Computed values

Formula & Symmetry & Theory & Bulk/shear modulus ratio & vl [km s⁻¹] & Sound velocity vT (shear mode) [km s⁻¹] & vm [km s⁻¹] & Debye temperature [K] & Minimum phonon thermal conductivity [W/m·K] \\
\hline
In₃O₄F & Cc & DFT (r2SCAN) & 2.81 & 5.59 & 2.75 & 3.09 & 387 & 1.1 \\